transition-state theory on ωB97M-V//r²SCAN+rVV10 predicts that tetraisopropoxohafnium adsorbed on amorphous Si3N4 with 4.3×10¹⁴ cm⁻² NH2 and 4.3×10¹⁴ cm⁻² NH (2.33 nm² periodic slab, gas held at 10 Pa) (remark: not checked against measurements; one patch of a glass that a learned potential made; the slab has a lower form) has a log10 of the equilibrium site occupancy (fraction of sites) by the intact molecule at 250 °C, neglecting reactions of 0.0.
transition-state theory on optB88-vdW//r²SCAN+rVV10 predicts that MoCl5 adsorbed on a-SiO2 (4.1 OH/nm²) (1.45 nm² periodic slab, gas held at 10 Pa) (remark: not checked against measurements; one patch of a glass that a learned potential made; the slab has a lower form) has a log10 of the equilibrium site occupancy (fraction of sites) by the intact molecule at 250 °C, neglecting reactions of -3.2.